formula & symmetry & theory & Ba$_2$AuSb–Ba$_2$AuAs mixing energy (Fm$\bar{3}$m endmembers as reference) [meV/atom] \\
\hline
orthorhombic AsAu$_3$Ba$_6$Sb$_2$ & Immm & optB88-vdW & 0.807 \\